We ran derived from a search for surface states (r2SCAN) on ScGaN2 (Pmc21) (remark: may differ on a face or cut of like energy) and found that its surface band gap as a percentage of the bulk gap at the semi-local level is 81 %.
When the cadmium beryllium selenide Cd$_{3}$BeSe$_{4}$ (No. 215) is calculated with derived from a search for surface states (r2SCAN+rVV10), the surface band gap as a percentage of the bulk gap at the semi-local level is 96 %.
We ran derived from a search for surface states (r2SCAN+rVV10) on ordered ZnTe$_{0.875}$Se$_{0.125}$ (No. 111) (remark: may differ on a face or cut of like energy) and found that its surface band gap as a percentage of the bulk gap at the semi-local level is 100 %.
When In3AlO6 (R-3) is calculated with derived from a search for surface states (r2SCAN) (remark: may differ on a face or cut of like energy), the surface band gap as a percentage of the bulk gap at the semi-local level is 47 %.
We ran derived from a search for surface states (r2SCAN) on ordered ZnSn$_{0.5}$Ge$_{0.5}$P$_{2}$ (No. 82) (remark: may differ on a face or cut of like energy) and found that its surface band gap as a percentage of the bulk gap at the semi-local level is 53 %.
When pyrochlore Nd$_{2}$Pt$_{2}$O$_{7}$ is calculated with derived from a search for surface states (r2SCAN) (remark: may differ on a face or cut of like energy; 4f levels left out), the surface band gap as a percentage of the bulk gap at the semi-local level is 0.00 %.
When Sr$_{3}$Cu$_{2}$Sc$_{2}$O$_{5}$S$_{2}$ (No. 139) is calculated with derived from a search for surface states (r2SCAN), the surface band gap as a percentage of the bulk gap at the semi-local level is 100 %.
We ran derived from a search for surface states (r2SCAN+rVV10) on ZnGaPS (No. 160) and found that its surface band gap as a percentage of the bulk gap at the semi-local level is 91 %.
When α-silver antimony sulfide (No. 15) is calculated with derived from a search for surface states (r2SCAN+rVV10) (remark: may differ on a face or cut of like energy), the surface band gap as a percentage of the bulk gap at the semi-local level is 100 %.
We ran derived from a search for surface states (r2SCAN) on BeGa2S4 (I-42m) and found that its surface band gap as a percentage of the bulk gap at the semi-local level is 94 %.
We ran derived from a search for surface states (r2SCAN) on the copper cadmium aluminum sulfide CuCdAlS$_{3}$ (No. 8) and found that its surface band gap as a percentage of the bulk gap at the semi-local level is 100 %.
When chalcopyrite MgSnAs$_{2}$ (No. 122) is calculated with derived from a search for surface states (r2SCAN) (remark: may differ on a face or cut of like energy), the surface band gap as a percentage of the bulk gap at the semi-local level is 100 %.
We ran derived from a search for surface states (r2SCAN+rVV10) on the thallium mercury telluride Tl$_{2}$Hg$_{3}$Te$_{4}$ (No. 15) and found that its surface band gap as a percentage of the bulk gap at the semi-local level is 100 %.
When orthorhombic lanthanum lutetium oxide is calculated with derived from a search for surface states (r2SCAN) (remark: may differ on a face or cut of like energy), the surface band gap as a percentage of the bulk gap at the semi-local level is 77 %.
We ran derived from a search for surface states (r2SCAN+rVV10) on CdAlSbSe (No. 160) and found that its surface band gap as a percentage of the bulk gap at the semi-local level is 100 %.
We ran derived from a search for surface states (r2SCAN) on Zn$_{2}$GeO$_{4}$ (zinc germanate) (No. 62) and found that its surface band gap as a percentage of the bulk gap at the semi-local level is 83 %.
We ran derived from a search for surface states (r2SCAN) on Zr4Sb2O11 (C2/c) (remark: a learned potential puts a cut that couldn't be used 0.14 J/m² lower) and found that its surface band gap as a percentage of the bulk gap at the semi-local level is 77 %.
When Cu$_{2}$ZnSiSe$_{3}$S (No. 8) is calculated with derived from a search for surface states (r2SCAN), the surface band gap as a percentage of the bulk gap at the semi-local level is 100 %.
When Ag$_{2}$BeSiTe$_{4}$ (No. 82) is calculated with derived from a search for surface states (r2SCAN+rVV10), the surface band gap as a percentage of the bulk gap at the semi-local level is 40 %.
When ScAlN2 (Pna21) is calculated with derived from a search for surface states (r2SCAN) (remark: may differ on a face or cut of like energy), the surface band gap as a percentage of the bulk gap at the semi-local level is 76 %.
We ran derived from a search for surface states (r2SCAN) on Th$_{3}$AsN$_{3}$ (No. 160) and found that its surface band gap as a percentage of the bulk gap at the semi-local level is 89 %.
We ran derived from a search for surface states (r2SCAN+rVV10) on In2GeTe4 (I-4) (remark: the crystal distorts in a learned potential) and found that its surface band gap as a percentage of the bulk gap at the semi-local level is 0.00 %.